DFT results

Crystal	System	Method	Remark	Result
Si(100)-(2×1) slab with one H per dimer atom, after 2.5 HF molecules per nm² are adsorbed	1.18 nm² surface cell	r²SCAN+rVV10	a rebuilt layer, which a real surface needn't reach	Q_Bader (mean, before modification) of surface Si that ends up bonded to 1 added H 0.45 e; mean Bader charge of surface Si bonded to 1 added H, after modification 1.15 e
m-HfO₂	Y–vacancy complex (Y_Hf–v_O), charge +1, on the O site with 3 Hf at 2.04 to 2.14 Å, atom: O with 2 Hf at 1.99 to 2.09 Å and 1 Y at 2.24 Å, 2.2 Å from the defect	PBEsol ΔSCF on r²SCAN geometries	such values missed their lab check	O 1s binding energy shift with respect to the corresponding site in the pristine bulk 0.18 eV; O 1s core-level binding energy shift relative to the average over O sites in the perfect crystal -0.06 eV
aqueous conversion of [Bi(C6H5O2)(H2O)6]²⁺ (distorted pentagonal bipyramidal, singlet, ligand bound by 1 phenolic O, protonated at phenolic O) to [Bi(C6H5O2)(H2O)5]²⁺ (pentagonal bipyramidal, singlet, ligand bound by 1 phenolic O and 1 phenolic OH, protonated at coordinated phenolic O)	balanced by liquid water; ligand, in any protonation state: catecholate	PBE0-D3(BJ)/SMD//B3LYP-D4 with no outer waters	not checked against measurements	standard Gibbs free energy change at 25 °C -12.0 kJ mol⁻¹
halite-structured Al₀.₆₇Sc₀.₃₃N with a cation-site Zn occupancy of 8.33% and an anion-site O occupancy of 8.33%	fully relaxed, single Al₂₈Sc₁₆Zn₄N₄₄O₄ SQS	r²SCAN+rVV10	-	effective coordination number of Al 5.7; average bond length l_av of Al 2.057 angstrom; effective coordination number of Sc 5.9; average bond length l_av of Sc 2.166 angstrom; effective coordination number of Zn 5.4; average bond length l_av of Zn 2.150 angstrom
Rh(111) with no preadsorbed species	band of the rock of CH3 bonded to N (the 2nd highest in wavenumber of 3 such; one mode per cell) at the reacting site after the step SiMe3(NMe2) → SiMe3* + NMe2*, cell area 1.0 nm²	rev-vdW-DF2	not checked against measurements; the product may have lower forms	IR intensity per cell from the dynamic dipole normal to the surface 0.0 km/mol
α-cristobalite SiO₂(101) surface with 4.9 single silanol groups/nm²	reaction O-Si(SiCl3)Cl2* + H2 → O-SiH(SiCl3)Cl* + HCl (co-reactant's ligand exchange; following O-H* + Si2Cl6 → O-Si(SiCl3)Cl2* + HCl; the grafted Si is bonded to one O of the surface; SiCl3 = trichlorosilyl), 1.63 nm² supercell	HSE06-D3(BJ)//r²SCAN+rVV10 with a ωB97M-V cluster correction	not checked against measurements	binding energy of the reactant to the surface (negative if bound) -0.08 eV; reaction energy after byproduct desorption, relative to the separated reactants 0.94 eV; reaction energy ΔE from non-interacting reactants to adsorbed products, desorption not included 0.70 eV; gaseous product desorption energy 0.24 eV
substitutional Pd at a top-layer Ni site of the Ni-terminated δ-Ni₂Si(100) surface	crystal axes b, a, c in order of increasing length	r²SCAN+rVV10 on rescaled rev-vdW-DF2 geometries	the same calculation in rev-vdW-DF2 missed its lab check on pure metals; the clean slab may be magnetic	Pd-for-Ni substitutional energy E_subst (reference states: pure solid Pd, pure ferromagnetic solid Ni) -0.45 eV
reaction MoH2Cp2* → MoH2(cyclo[CCHCHCHCH])(Cp)* + H* on Mo(110) precovered with 10.3 CO per nm²	surface cell area 1.75 nm²	harmonic transition-state theory on rev-vdW-DF2	this method missed its lab check on clean surfaces' barriers; an adsorbate's ring lies on the surface, and has nearly left its metal; an adsorbed state may be short-lived; the barrier may be far too high, as the path may not begin at the reactant's lowest pose; may be too fast, as any rise to the separated fragments isn't counted	lg(k_fwd/s⁻¹) at 200 °C 2.1; lg(k_fwd/s⁻¹) at 300 °C 4.2; lg(k_fwd/s⁻¹) at 400 °C 5.6
beta-Si₃N₄	Al–Si complex (Al_Si–Si_N), N site type: 3 × Si at mean 1.73 Å, spin polarization 1 μB at q = +3 and 0 μB at q = +2, metastable minimum used for q = +3	r2SCAN	it has rearranged away from the named sites; one charge is never the lowest (negative U); one charge would lose its carrier to a band; such energies were too low in their lab check	photon energy of vertical emission on electron capture at charge +3, if radiative 4.58 eV; vertical absorption energy for exciting a valence band electron to the defect at charge +3 0.41 eV
interstitial oxygen in amorphous In₂O₃	charge 0, as a peroxide ion, with O bonded to In at 2.21 Å, In at 2.42 Å, and O bonded to In at 2.25 Å, In at 2.32 Å, In at 2.56 Å	r2SCAN	a learned potential made the glass	r(O–O) 1.495 angstrom; highest local vibrational mode frequency of the defect (harmonic, frozen host) 849 cm^-1; average partial charge of that oxygen from Bader analysis -0.74 e
hydroxyl-covered (0001) face of alpha-Al₂O₃ bearing 15.3 bridged OH groups per square nanometre	surface O atom (bonded to 2 Al, and to Mg of the adsorbate; level with the adsorbate-free surface's top heavy atom; one of 2 alike) beside the adsorbed product of the step O-H* + O-Mg(C5H5)* → (O)2Mg* + CpH (earlier: MgCp2 binds at O-H and loses Cp as CpH), surface coverage 0.73 nm⁻²	r²SCAN on r²SCAN+rVV10 geometries	the product may have lower forms	Bader atomic charge q(O) in the electronic ground state -1.63 e; Bader charge on O in the core-hole state, including the charge of the hole -0.90 e; range of initial-state O 1s core-level shifts among like atoms (max − min) 0.16 eV
gas-phase dissociative ionization e⁻ + ScCl3(NMe3) → ScCl3 + NMe3⁺ + 2 e⁻	-	r²SCAN-D4//ωB97X-D3(BJ)	not checked against measurements	0 K thermochemical threshold energy 9.27 eV
diamond (C)	substitutional Pd atom (Pd_C), charge 0, spin 1, about C3v symmetry, nucleus: Pd with 7 C at 1.85 to 2.50 Å, part of the defect and with the most spin	HSE06	-	Voronoi spin population of the atom 0.501 electrons; atomic s spin population ρ_s (PAW sphere) -0.003 electrons; p-projected spin magnetization within the atom's PAW sphere 0.144 electrons; N_d↑ − N_d↓ in the atom's PAW sphere 0.303 electrons; N_f↑ − N_f↓ in the atom's PAW sphere 0.003 electrons
amorphous indium gallium oxide with an atomic In:Ga ratio of 2:1	In atom (bonded to 5 O; 2.67 Å from the defect) at interstitial H (charge +1; as a hydroxyl; nearest metals In at 2.3 Å, In at 2.6 Å, In at 2.7 Å, In at 2.7 Å and Ga at 3.0 Å)	r2SCAN	not checked against measurements; a learned potential made the glass; without the cell's charged background, about 0.2 eV higher per unit of positive charge; with the core hole its sign may differ	In 1s binding energy shift in the initial-state approximation, relative to the In mean in the pristine film 0.33 eV; In 1s BE shift (initial state only, same atom, defective minus pristine) 0.12 eV
AlN	Sc–Y complex (Sc_Al–Y_Al), charge 0, atom: Y with 5 N at 2.16 to 2.99 Å, part of the defect	r2SCAN	-	ground-state q_Bader(Y) 1.94 e
arsenic vacancy near the Al₂O₃/In₀.₅Ga₀.₅As(110) interface	depth 3.1 Å into In₀.₅Ga₀.₅As from interface 1 (top In₀.₅Ga₀.₅As(110)/Al₂O₃ interface), bonded to 2 Ga and 2 In	HSE06	one site in one model; not converged with the cell's size; this method missed its lab check	effective electron correlation energy, U_eff, of the defect in charge state +2 -0.33 eV